At the PBEsol ΔSCF on r2SCAN+rVV10 geometries level, an F atom (bonded to Si of the surface; one of 2 alike) of reacted F2 (split into 2 × F (on Si)) on CoSi2(111) (bare, Si-Co-Si termination) (coverage = 0.91/nm2) (remark: not checked against measurements; other products may be lower) shows a ΔBE(F 1s) relative to F-bonded F in F2 gas, after adding the adsorbate-free surface work function Φ of -6.80 eV.